[r²SCAN] a-InGaZnO (In:Ga:Zn = 2:1:3), O atom (bonded to 1 In and 3 Zn; 2.76 Å from the defect) at two interstitial H from a split H2 (charge 0; as one H on metal and a hydroxyl; the metals nearest to either H are Zn at 1.7 Å, Zn at 1.8 Å, Zn at 2.2 Å, In at 2.6 Å and In at 2.8 Å) (remark: such values missed their lab check; a learned potential made the glass): oxygen-17 quadrupolar coupling C_Q = -2.05 MHz, asymmetry parameter η of the electric field gradient tensor = 0.38
[HSE06 on r²SCAN geometries] amorphous ternary oxide containing gallium and zinc in a mole ratio of 1 to 2, O atom (bonded to 4 Zn at 1.94 to 2.10 Å), undefected host, quenched structure no. 3 (remark: such values missed their lab check; a learned potential made the glass): oxygen-17 quadrupolar coupling C_Q = -2.06 MHz
[HSE06 on r²SCAN geometries] amorphous ternary oxide containing gallium and zinc in a mole ratio of 5 to 1, O atom (of a hydroxyl; neighbours Ga at 1.99 Å (which has 5 O), Zn at 2.09 Å (5 O); H at 0.974 Å; 0.97 Å from the defect) at interstitial H (charge -1; as a hydroxyl; nearest metals Ga at 2.5 Å, Ga at 2.5 Å, Ga at 2.5 Å, Zn at 2.6 Å and Ga at 3.2 Å) (remark: such values missed their lab check; a learned potential made the glass; metals trap two of the electrons): oxygen-17 quadrupolar coupling C_Q = -5.93 MHz, asymmetry parameter η of the electric field gradient tensor = 0.73
[r²SCAN] amorphous ternary oxide containing indium and zinc in a mole ratio of 1 to 5, O atom (bonded to 4 Zn at 1.96 to 2.04 Å) (the higher in coupling of 2 such), undefected host, quenched structure no. 5 (remark: such values missed their lab check; a learned potential made the glass): oxygen-17 quadrupolar coupling C_Q = -2.54 MHz, asymmetry parameter η of the electric field gradient tensor = 0.63